TiSnO4 (Cmmm) was studied in r²SCAN, harmonic, where its highest q = 0 phonon frequency from the analytic part of the r2SCAN dynamical matrix equals 785 cm^-1, its max. imag. phonon freq. (r2SCAN, listed as negative, 0 if none) equals -104 cm^-1, its lowest zone-center optical phonon frequency from r2SCAN (imaginary modes shown as negative) equals -104 cm^-1, its max. phonon freq. (r2SCAN) equals 810 cm^-1 and its r2SCAN minimum phonon frequency ω_min over cell-doubling modes (< 0 if imaginary) equals -93 cm^-1.
Sc4PtZn3 (Pmmm) was studied in r²SCAN, harmonic, where its highest q = 0 phonon frequency from the analytic part of the r2SCAN dynamical matrix equals 253 cm^-1, its max. imag. phonon freq. (r2SCAN, listed as negative, 0 if none) equals -18 cm^-1, its lowest zone-center optical phonon frequency from r2SCAN (imaginary modes shown as negative) equals 31 cm^-1, its max. phonon freq. (r2SCAN) equals 272 cm^-1 and its r2SCAN minimum phonon frequency ω_min over cell-doubling modes (< 0 if imaginary) equals -18 cm^-1.
ScMgGa2 (P4/mmm) was studied in r²SCAN, harmonic, where its highest q = 0 phonon frequency from the analytic part of the r2SCAN dynamical matrix equals 305 cm^-1, its max. imag. phonon freq. (r2SCAN, listed as negative, 0 if none) equals -32 cm^-1, its lowest zone-center optical phonon frequency from r2SCAN (imaginary modes shown as negative) equals 110 cm^-1, its max. phonon freq. (r2SCAN) equals 310 cm^-1 and its r2SCAN minimum phonon frequency ω_min over cell-doubling modes (< 0 if imaginary) equals -32 cm^-1.
V2F7 (Imma) was studied in harmonic phonons (r²SCAN, with PBEsol+U's Born charges), where its highest q = 0 phonon frequency from the analytic part of the r2SCAN dynamical matrix equals 773 cm^-1, its max. imag. phonon freq. (r2SCAN, listed as negative, 0 if none) equals -233 cm^-1, its lowest zone-center optical phonon frequency from r2SCAN (imaginary modes shown as negative) equals -14 cm^-1, its max. phonon freq. (r2SCAN) equals 821 cm^-1 and its r2SCAN minimum phonon frequency ω_min over cell-doubling modes (< 0 if imaginary) equals -233 cm^-1.
Within r²SCAN, harmonic, Zr2Au (I4/mmm) is found to have a highest q = 0 phonon frequency from the analytic part of the r2SCAN dynamical matrix of 215 cm^-1, a max. imag. phonon freq. (r2SCAN, listed as negative, 0 if none) of -21 cm^-1, a lowest zone-center optical phonon frequency from r2SCAN (imaginary modes shown as negative) of 86 cm^-1, a max. phonon freq. (r2SCAN) of 219 cm^-1 and a r2SCAN minimum phonon frequency ω_min over cell-doubling modes (< 0 if imaginary) of -21 cm^-1.
Within r²SCAN, harmonic, Y2ZnAl3 (Fmmm) is found to have a highest q = 0 phonon frequency from the analytic part of the r2SCAN dynamical matrix of 371 cm^-1, a max. imag. phonon freq. (r2SCAN, listed as negative, 0 if none) of -63 cm^-1, a lowest zone-center optical phonon frequency from r2SCAN (imaginary modes shown as negative) of -22 cm^-1, a max. phonon freq. (r2SCAN) of 378 cm^-1 and a r2SCAN minimum phonon frequency ω_min over cell-doubling modes (< 0 if imaginary) of -63 cm^-1.
Within r²SCAN, harmonic, Hf5Cu3 (P4/mmm) is found to have a highest q = 0 phonon frequency from the analytic part of the r2SCAN dynamical matrix of 160 cm^-1, a max. imag. phonon freq. (r2SCAN, listed as negative, 0 if none) of -29 cm^-1, a lowest zone-center optical phonon frequency from r2SCAN (imaginary modes shown as negative) of 46 cm^-1, a max. phonon freq. (r2SCAN) of 174 cm^-1 and a r2SCAN minimum phonon frequency ω_min over cell-doubling modes (< 0 if imaginary) of -29 cm^-1.